formula  system  functional  remark  result
bare β-Ga2O3(010)  surface Ga atom (bonded to 3 O, and to C of the adsorbate; 0.1 Å above the adsorbate-free surface's top heavy atom) beside reacted GaEt3 (split into C4H10Ga (on O) and C2H5 (on Ga)), coverage 0.73 per nm²  PBEsol ΔSCF on r²SCAN+rVV10 geometries  its lab check passed, but had no case like this; the surface is metastable, as it has a lower form; other products may be lower  ΔEB(Ga 2p3/2) relative to the substrate line -0.39 eV
hydroxylated monoclinic ZrO2(-111), with 4.5 bridging OH per nm²  Ga atom (bonded to 3 C, and to O of the surface) of intact adsorbed GaEt3, coverage 0.75 per nm²  r²SCAN ΔSCF on r²SCAN+rVV10 geometries  not checked against measurements; a bond of the surface opens  Ga 2p3/2 core-level binding-energy shift relative to Ga bonded to 3 C in gaseous GaEt3 -2.15 eV; initial-state part of the Ga 2p3/2 shift (relative to Ga bonded to 3 C in gaseous GaEt3) -1.01 eV; final-state (screening) part of the Ga 2p3/2 shift (relative to Ga bonded to 3 C in gaseous GaEt3) -1.14 eV